## interstitial H near the interface of orthorhombic Hf0.5Zr0.5O2(100) on amorphous SiO2, 2.8 Å into the amorphous SiO2 from interface 2, bonded to 1 O at charge +1, bonded to 1 Si + 1 Zr at charge -1
HSE results
remark: one site in one model; a metastable level; its depth differs with its charge; this method missed its lab check
E(+1/0) − Ev, orthorhombic Hf0.5Zr0.5O2: 5.09 eV
transition level below conduction band of orthorhombic Hf0.5Zr0.5O2 (+1/0): 0.48 eV
(+1/0) charge transition level above the a-SiO2 VBM: 5.61 eV
thermodynamic transition level (+1/0), energy below the conduction band minimum of amorphous SiO2: 1.87 eV
E(0/-1) − Ev, orthorhombic Hf0.5Zr0.5O2: 2.34 eV
transition level below conduction band of orthorhombic Hf0.5Zr0.5O2 (0/-1): 3.22 eV